{"compound": "Ca3Fe3(AsO4)4", "space_group": "P21/c", "method": "r2SCAN+U", "average volume per atom [Å³ per atom]": 13.7}
{"compound": "Zr₂Ag₃Al₂", "space_group": "Cmmm", "method": "DFT (r2SCAN)", "stiffness matrix element C44 [GPa]": 16.1, "stiffness matrix element C55 [GPa]": 88.3, "stiffness matrix element C66 [GPa]": 49.2}
{"compound": "K₃NiO₂", "space_group": "P4₁2₁2", "method": "DFT (r2SCAN)", "stiffness matrix element C11 [GPa]": 54.6, "stiffness matrix element C12 [GPa]": 29.7, "stiffness matrix element C13 [GPa]": 14.5, "stiffness matrix element C33 [GPa]": 31.5, "stiffness matrix element C44 [GPa]": 9.6, "stiffness matrix element C66 [GPa]": 25.7}
{"compound": "Nb₄CP₂", "space_group": "P6̄2m", "method": "DFT (r2SCAN)", "Bader partial charge averaged over Nb sites [e]": 1.22, "Bader partial charge averaged over C sites [e]": -1.87, "Bader partial charge averaged over P sites [e]": -1.50}